* AlAs, aluminum vacancy, net spin 2 μB at charge -1 and 1 μB at charge -2: DD-r²SCAN (remark: the spin is unsure) transition level above valence band (-1/-2) 1.17 eV, transition level below conduction band (-1/-2) 1.18 eV